{"compound": "MgAg2GeS4", "space_group": "I-4", "method": "MACE-MPA-0 (machine-learned potential)", "K0 [GPa]": 52}
{"compound": "Rh2PdSi2", "space_group": "P4/mbm", "method": "GGA-PBEsol", "K0 [GPa]": 235}
{"compound": "Pb6SiO8", "space_group": "F-43m", "method": "MACE-MPA-0 (machine-learned potential)", "K0 [GPa]": 32}
{"compound": "ordered Zn0.75Cd0.25S0.25Te0.75", "space_group": "Cm", "method": "GGA-PBEsol", "K0 [GPa]": 53}
{"compound": "Cs4Cu4TeSe3", "space_group": "Cm", "method": "MACE-MPA-0 (machine-learned potential)", "K0 [GPa]": 12}
{"compound": "ordered Ba0.5Sr0.5SnN2", "space_group": "I-4", "method": "PET-OMAD-S (machine-learned potential)", "K0 [GPa]": 85}
{"compound": "NaMgIrH6", "space_group": "F-43m", "method": "GGA-PBEsol", "K0 [GPa]": 57}
{"compound": "Ba2Ag2In", "space_group": "Immm", "method": "PET-MAD-S 1.6 (machine-learned potential)", "K0 [GPa]": 31}
{"compound": "Zr3Pt3GeSi2", "space_group": "Imm2", "method": "PET-OMat-S (machine-learned potential)", "K0 [GPa]": 153}
{"compound": "Mg2HgZn3O6", "space_group": "P3m1", "method": "SevenNet-l3i5 (machine-learned potential)", "K0 [GPa]": 111}
{"compound": "Mg2Cd2Hg2Te3S3", "space_group": "C2", "method": "GGA-PBEsol", "K0 [GPa]": 47}
{"compound": "RuBiSe", "space_group": "P2_1/c", "method": "GGA-PBEsol", "K0 [GPa]": 123}
{"compound": "Ga4PAs3", "space_group": "I-42m", "method": "r²SCAN", "K0 [GPa]": 76}
{"compound": "SrHOI", "space_group": "P6_3mc", "method": "DFT-LDA", "K0 [GPa]": 40}
{"compound": "Sc2Zn2Sn", "space_group": "Cmmm", "method": "PET-OMat-S (machine-learned potential)", "K0 [GPa]": 74}
{"compound": "BaSeSO6", "space_group": "R3", "method": "HSE06+D3(BJ)", "K0 [GPa]": 9}